First-principles data

DFT (r2SCAN) predicts that Zn4Hg3Ca4F18 (space group #2) has an E_f of -2.96 eV/atom. r²SCAN+rVV10 predicts that Ti16SrBa15O48 (space group #8) has an E_f of -3.49 eV/atom. DFT (r2SCAN) predicts that Ga3InTlCu (space group #129) has an E_f of -0.02 eV/atom. r²SCAN+rVV10 predicts that GeIr2Se2S (space group Pc) has an E_f of -0.51 eV/atom. DFT (r2SCAN) predicts that BiCaBa2P (space group #187) has an E_f of -1.05 eV/atom. DFT (PBEsol) gives SnIn3Ba (space group #107) an E_f of -0.39 eV/atom. DFT (r2SCAN) gives In2ZnGeO6 (space group #146) an E_f of -1.75 eV/atom. r²SCAN+rVV10 predicts that TlRbI2 (space group #123) has an E_f of -1.21 eV/atom.